[HSE06 on r2SCAN geometries] amorphous InGaZnO4 (cooled at 3 K/ps), Zn atom (bonded to 4 O; 2.29 Å from the defect) at interstitial H (charge -1; as a hydroxyl; nearest metals Zn at 2.3 Å, Zn at 2.5 Å, In at 2.6 Å, In at 2.6 Å and Ga at 3.0 Å) (remark: such values missed their lab check; a learned potential made the glass; it may ionize in a larger cell; metals trap two of the electrons, and in HSE06 such forms are almost never as stable as charge +1): quadrupole coupling C_Q of ⁶⁷Zn = 21.5 MHz